Computed values

## Ti2MoC2N (space group Imm2)
MACE-MPA-0 (machine-learned potential) results
V/N: 10.0 A^3/atom

## cubic YZrZn₂ (space group Fm-3m, No. 225)
r2SCAN meta-GGA results
V/N: 20.4 A^3/atom